Sn(CH₃)₂(SCN)₂ (Pmmn, #59) by r²SCAN+rVV10 → principal EFG component V_zz at the Sn site -49.4 ×10²¹ V/m², η_Q(Sn) 0.36, principal EFG component V_zz at the N site 0.97 ×10²¹ V/m², η_Q(N) 0.41, magnitude of the N quadrupole coupling constant 0.477 MHz, highest-frequency N NQR line 0.406 MHz
Ac₂B₄Ir₅ (Fmmm, #69) by r2SCAN → principal EFG component V_zz at the Ac site -51.8 ×10²¹ V/m², η_Q(Ac) 0.76, principal EFG component V_zz at the B site 0.55 ×10²¹ V/m², η_Q(B) 0.65, magnitude of the B quadrupole coupling constant 0.541 MHz, highest-frequency B NQR line 0.289 MHz
Cu3As4O6F6 (I23) by r²SCAN+U → principal EFG component V_zz at the Cu site 24.6 ×10²¹ V/m², η_Q(Cu) 0.24, magnitude of the Cu quadrupole coupling constant 131 MHz, highest-frequency Cu NQR line 66.2 MHz, principal EFG component V_zz at the As site -28.3 ×10²¹ V/m², η_Q(As) 0.00
O₈Sn₃Zn₂ (C2/m, #12) by r2SCAN → principal EFG component V_zz at the Zn site 2.31 ×10²¹ V/m², η_Q(Zn) 0.45, magnitude of the Zn quadrupole coupling constant 6.83 MHz, highest-frequency Zn NQR line 1.97 MHz